Simulation summary

When LaH2Cl (R-3m) is calculated with PET-OMat-S+D3(BJ) (machine-learned potential), the C44 is 11.27 GPa and the Poisson's ratio (Voigt–Reuss–Hill average) is 0.231.
When MgTi2Mo (P4/mmm) is calculated with PET-OMAD-S (machine-learned potential), the C44 is 43.28 GPa, the Poisson's ratio (Voigt–Reuss–Hill average) is 0.313, the v_L (polycrystal) is 5.141 km/s, the transverse sound velocity v_t of the polycrystalline aggregate is 2.682 km/s and the Debye temperature from elastic constants is 345.8 K.
We ran PET-OMat-S (machine-learned potential) on GeSb3 (R-3m) and found that its C44 is 1.96 GPa, its highest phonon frequency at q = 0 for the cell used in the calculation is 150.8 1/cm, its mixing energy relative to Sb and Ge in the R-3m structure is 14.05 meV/atom and its Poisson's ratio (Voigt–Reuss–Hill average) is 0.397.
When SrRhCoAs2 (I-4m2) is calculated with PET-OMat-S (machine-learned potential), the C44 is 24.88 GPa, the Poisson's ratio (Voigt–Reuss–Hill average) is 0.345, the v_L (polycrystal) is 3.884 km/s, the transverse sound velocity v_t of the polycrystalline aggregate is 1.887 km/s and the Debye temperature from elastic constants is 234.8 K.
We ran PET-OMat-S (machine-learned potential) on LaAuAsH (P3m1) and found that its C44 is 45.38 GPa, its Poisson's ratio (Voigt–Reuss–Hill average) is 0.286, its v_L (polycrystal) is 3.748 km/s, its transverse sound velocity v_t of the polycrystalline aggregate is 2.053 km/s and its Debye temperature from elastic constants is 255.5 K.
We ran MACE-MPA-0 (machine-learned potential) on Ba5Sr2Au2 (P-3m1) and found that its C44 is 6.03 GPa, its Poisson's ratio (Voigt–Reuss–Hill average) is 0.285, its v_L (polycrystal) is 1.903 km/s, its transverse sound velocity v_t of the polycrystalline aggregate is 1.043 km/s and its Debye temperature from elastic constants is 92.67 K.
We ran MACE-MPA-0 (machine-learned potential) on Hf2Ir (I4/mmm) and found that its C44 is 75.83 GPa, its Poisson's ratio (Voigt–Reuss–Hill average) is 0.344, its v_L (polycrystal) is 4.114 km/s, its transverse sound velocity v_t of the polycrystalline aggregate is 2.005 km/s and its Debye temperature from elastic constants is 251.9 K.
We ran DFT-PBEsol on ordered MgSe0.5Te0.5 (P3m1) and found that its C44 is 11.30 GPa, its Poisson's ratio (Voigt–Reuss–Hill average) is 0.360, its v_L (polycrystal) is 4.013 km/s, its transverse sound velocity v_t of the polycrystalline aggregate is 1.875 km/s and its Debye temperature from elastic constants is 203.2 K.